tetragonal RaPd₂Cd₂ (I4/mmm) | DFT-PBEsol | logarithmic mean energy of the phonons that couple: 8.4 meV | product of λ and the phonons' mean square energy: 23 meV²
orthorhombic Ca₃FeAs₃ (Pnma) | DFT-r2SCAN | density: 3.95 g/cm³ | energy above competing phases: 16 meV/atom | cohesive energy: 3.88 eV/atom
orthorhombic Ga₉As₇S₂Cl₂ (Cmc2₁) | vdW-DF3-opt2 | theoretical band gap: 0.71 eV
rhombohedral SrZr₄(AsO₄)₆ (R3̄) | DFT-r2SCAN | net magnetic moment: 0.00 μB per atom